Simulation summary

Calculations on Ba<sub>3</sub>PbO (#221) (constrained to the Sr<sub>3</sub>PbO lattice) with revTPSS yield a D(E) averaged from about 0.2 eV below to about 0.2 eV above E<sub>F</sub> of 0.210 states/eV per atom. With DFT (PBEsol), we obtain for LaLuY<sub>2</sub>O<sub>6</sub> (#6) (under uniaxial strain of -3% in the [010] direction, other dimensions fixed) a strain energy of 10.24 meV atom⁻¹ and a tension-positive uniaxial stress of -7.774 GPa. With r2SCAN meta-GGA, we obtain for HfSiC2 (R3m) an average volume per atom of 13 Å³/atom. With DFT (PBEsol), we obtain for wurtzite BP (remark: doubtful: it includes the strain energy of another functional's geometry) an energy difference ΔE with respect to the P63/mmc phase of -452.4 meV atom⁻¹.